{"compound": "KNaPH", "space_group": "P3m1", "system": "(11-20) surface, 7.4 Å film", "method": "r2SCAN+D3(BJ)-ATM", "calculated bandgap [eV]": 0.8}
{"compound": "Ni6Au2Cu2In5", "space_group": "P3m1, No. 156", "system": "iron incorporated on the nickel sublattice (site 2 of 6), 1-in-18 replacement", "method": "GGA-PBEsol", "DOS near EF (about ±0.4 eV) [states/eV per atom]": 0.602, "spin polarization near the Fermi level [%]": -8.66, "total magnetization of the cell [μ_B]": 2.815, "maximum atom-resolved spin moment [μ_B]": 2.622}